Calculated properties

We ran ωB97M-V/SMD//B3LYP-D4 on neutral aqueous hydrolysis of SiH$_{3}$–GeH$_{3}$ (a cluster mimicking SiGe) at the Si–Ge bond (3 additional explicit water molecules, pure water, direct pathway without an adduct) (remark: this method missed its lab check; ωB97M-V's barriers for Ge and SiGe are far above those from measured etch rates) and found that its overall free-energy barrier ΔG‡ (25 °C, largest climb from the reactants or any earlier minimum) is 107.8 kJ mol⁻¹ and its log10 of the pseudo-first-order Eyring rate constant per bond in s⁻¹ at 25 °C in pure water is -6.1.
We ran ωB97M-V/C-PCM//B3LYP-D4 on the cleavage of the Ge–Ge bond in GeH(OH)$_{2}$-GeH$_{3}$ (Ge cluster model) by HF in aqueous solution (adduct-free direct alternative to the lowest reaction path identified, at 1 M etchant with 3 more explicit waters) (remark: this method missed its lab check; ωB97M-V's barriers for Ge and SiGe are far above those from measured etch rates) and found that its overall free-energy barrier ΔG‡ (25 °C, largest climb from the reactants or any earlier minimum) is 148.3 kJ mol⁻¹.
When Si–O scission in Si(OH)$_{3}$-OH by HF(aq) (3 additional explicit water molecules, 1 M etchant, associative mechanism) is calculated with r2SCAN-D4/SMD//B3LYP-D4 (remark: this method missed its lab check), the overall free-energy barrier ΔG‡ (25 °C, largest climb from the reactants or any earlier minimum) is 57.3 kJ mol⁻¹ and the log10(k$_{Eyring}$/s⁻¹) per bond at 25 °C with 1 mol/L etchant is 2.8.
When the bond-breaking attack of HF with H$_{3}$O⁺ on the Si–Si bond of the Si model cluster Si(OH)$_{3}$-SiH$_{3}$ in water (with 3 extra waters treated explicitly, 1 mol L⁻¹ preassembled etchant, via an associative path other than the lowest path identified) is calculated with DLPNO-CCSD(T)/CBS//B3LYP-D4 plus ωB97M-V/SMD solvation (remark: this method missed its lab check), the overall free-energy barrier ΔG‡ (25 °C, largest climb from the reactants or any earlier minimum) is 107.0 kJ mol⁻¹.
We ran PBE0-D3(BJ)/SMD//B3LYP-D4 on the aqueous cleavage of the Si-N bond of Si(NHSiH3)3-NH2 (a cluster model of silicon nitride) by water (helped by F⁻) (3 further explicit waters, etchant at 1 mol/L, associative path) (remark: this method missed its lab check; ωB97M-V's Si-N barriers are far below those from measured etch rates) and found that its overall free-energy barrier ΔG‡ (25 °C, largest climb from the reactants or any earlier minimum) is 99.6 kJ mol⁻¹ and its log10(k$_{Eyring}$/s⁻¹) per bond at 25 °C with 1 mol/L etchant is -4.6.
We ran ωB97M-V/C-PCM//B3LYP-D4 on the aqueous cleavage of the Si-C bond of Si(OH)2F-CH2SiH3 (a cluster model of SiC or SiCO) by HF2⁻ (3 further explicit waters, etchant at 1 mol/L, an alternative to the lowest path found, associative path) (remark: this method missed its lab check) and found that its overall free-energy barrier ΔG‡ (25 °C, largest climb from the reactants or any earlier minimum) is 146.0 kJ mol⁻¹.
We ran ωB97M-V/SMD//B3LYP-D4 on the splitting of the germanium model compound Ge(OH)$_{3}$-GeH$_{3}$ at the Ge-Ge bond by the OH⁻ anion in water (3 additional explicit water molecules, 1 M etchant, associative mechanism) (remark: this method missed its lab check; ωB97M-V's barriers for Ge and SiGe are far above those from measured etch rates) and found that its overall free-energy barrier ΔG‡ (25 °C, largest climb from the reactants or any earlier minimum) is 77.4 kJ mol⁻¹, its log10(k$_{Eyring}$/s⁻¹) per bond at 25 °C with 1 mol/L etchant is -0.8 and its decimal logarithm of the second-order Eyring rate coefficient per bond in dm³ mol⁻¹ s⁻¹ at 25 °C and infinite dilution is -0.8.
We ran ωB97M-V/SMD//B3LYP-D4 on neutral aqueous hydrolysis of SiF$_{3}$–OSiH$_{3}$ (a cluster mimicking SiO$_{2}$) at the Si–O bond (pure water, 3 explicit water molecules added, via the associative pathway) (remark: this method missed its lab check) and found that its overall free-energy barrier ΔG‡ (25 °C, largest climb from the reactants or any earlier minimum) is 28.0 kJ mol⁻¹ and its log10 of the pseudo-first-order Eyring rate constant per bond in s⁻¹ at 25 °C in pure water is 7.9.